Zn3CdMgO5 [R3m] by mBJ → calculated band gap 2.16 eV
Te2Se [R3m], biaxially strained by +1.2% in the (0001) plane by r2SCAN+D3(BJ) → average volume per atom 31.2 Å3/atom
Pb4MgS5 [R-3m], at 2 GPa by AM05 (remark: doubtful: the gap is so narrow that the bands may be crossed or inverted) → calculated smallest valence-to-conduction band gap at the same k-point 0.410 eV
CdAl4As4Te [R3m] by optB86b-vdW → m_e* 0.10 mₑ
Cd5S2Se2Te [Imm2] by PBEsol → average volume per atom 27.8 Å3/atom
GeBi2Te4 [R-3m] by optB88-vdW (remark: doubtful: it includes the strain energy of another functional's geometry) → enthalpy of formation -0.18 eV per atom; vs expt.: formation enthalpy = -114 kJ/mol
CaCuTeF [P4/nmm], +1.5% biaxial strain in the (001) plane by HSE06 → lowest zone-center optical phonon frequency (negative if imaginary) 45.55 1/cm
PbFe2Ti [Fm-3m] by HSE06 → calculated band gap 1.30 eV
Zr2TiAuN [P4/mmm] by MACE-MPA-0 (machine-learned potential) → average volume per atom 16.6 Å3/atom
Y6AlGaN2 [Fm-3m] by PBEsol → average volume per atom 20.9 Å3/atom
CoAsO4 [C2/m], biaxially strained by +1.2% in the (100) plane by HSE06+D3(BJ) → average volume per atom 10.2 Å3/atom
Cd2Ge2As3P [C2] by PBEsol → G_VRH 30.58 GPa, E_Hill 79.01 GPa, ω_max(Γ) of the simulation cell 349.9 1/cm, ΔH_mix relative to CdGeP2 (I-42d) and CdGeAs2 (I-42d) 2.429 meV/atom, ν_VRH 0.292, longitudinal sound velocity v_l (polycrystalline) 4.404 km s⁻¹